dehydrated amorphous SiO2 with strained, exposed Si sites and 1.4 free OH/nm², surface Si atom (bonded to 4 O, and to O of the adsorbate; 1.5 Å below the adsorbate-free surface's top heavy atom) beside intact adsorbed SiMe3(OEt), coverage 0.69 per nm² | r2SCAN+rVV10 (remark: one small patch, and a learned potential made the glass; the surface is metastable, as it has a lower form) | minimum bond distance r_min(Si–O) 1.70 Å | length of the longest silicon–oxygen bond 1.75 Å | r(Si_surf–O_ads) 1.81 Å